DFT results

Calculations on B2 TaW with DFT-r2SCAN (remark: doubtful: two programs disagree under PBEsol) yield a refractive index at 589 nm of 2.678, an extinction coefficient at 589 nm of 2.625 and an extinction coefficient at 193 nm of 3.738.
Calculations on quaternary Heusler MnFeCoGa (1 + 1 superlattice) with DFT-r2SCAN (remark: doubtful: two programs disagree under PBEsol) yield a refractive index at 589 nm of 2.959, an extinction coefficient at 589 nm of 2.748 and an extinction coefficient at 193 nm of 1.845.
With DFT-PBEsol, we obtain for TaTiW2 (P4/mmm) (1 + 1 superlattice) (remark: doubtful: two programs disagree under PBEsol) a refractive index at 589 nm of 2.821 and an extinction coefficient at 589 nm of 2.975.